Calculated properties

Formula & Symmetry & Case & Functional & Remark & Result \\
\hline
SrCaMgTeO6 & Pc & - & r2SCAN meta-GGA & - & magnetization M 0.00 μ_B/atom \\
BiIn2Te3 & P-3m1 & - & RPBE & relaxed again to a volume 11% larger than its try's & RPBE adsorption energy of H relative to that of OH -0.05 eV \\
Be35TcO36 & P3m1 & - & r2SCAN meta-GGA & - & E_form -2.84 eV/atom \\
(211)-oriented Ta3Ga2N surface & P4132 & - & GGA-PBEsol & - & surface energy 2.24 J/m² \\
(110)-oriented Gd2ZrO5 surface & Cmcm & - & r2SCAN meta-GGA & - & surface energy 0.80 J/m² \\
(01-15)-oriented Zr2Co17 surface & R-3m & - & r2SCAN meta-GGA & - & surface energy 2.53 J/m² \\
Cu5Au5Al2 & C2/m & - & r2SCAN meta-GGA & - & D_calc 12.93 g/cm³; formation energy with respect to competing phases 12 meV/atom; crystal binding energy relative to isolated atoms 3.81 eV/atom; electronic DOS g(EF) 0.30 per eV per atom \\
BiGeTe3 & P-31m & neutral Te vacancy, Te-rich & r²SCAN+rVV10 & - & E_form 1.25 eV \\
Ge2Te3 & P-31c & - & HSE06 hybrid DFT & - & calculated Eg (direct) 1.48 eV; calculated E_gap with SO coupling 1.24 eV \\
Sc3Rh2In3 & P-62m & - & r²SCAN+rVV10 & - & magnetization M 0.00 μ_B/atom \\
PdSi26C27 & F-43m & - & HSE06 hybrid DFT & - & calculated band gap Eg 0.00 eV \\
Ba2CuCd & P63/mmc & - & vdW-DF-cx & - & magnetization M 0.00 μ_B/atom \\
(001)-oriented BiIn4Te3 surface & I4/mmm & - & RPBE & - & surface energy 0.14 J/m² \\
PtGaO4 & I41md & - & r2SCAN meta-GGA & - & degree of elongation of the equilibrium particle shape 1.34; Wulff shape flatness 1; area fraction of the dominant facet family in the Wulff shape 49 %; Wulff-shape surface energy Σγ_hkl A_hkl/ΣA_hkl 1.46 J/m²; ΔEf (5 nm particle) -1.026 eV/atom; equilibrium morphology sphericity 0.92 \\
Ti4MoGe3 & I4/mcm & - & r2SCAN meta-GGA & - & bulk modulus B0 159 GPa \\
KWN2 & I-42d & - & r²SCAN+rVV10 & - & average volume per atom 18.0 Å^3/atom \\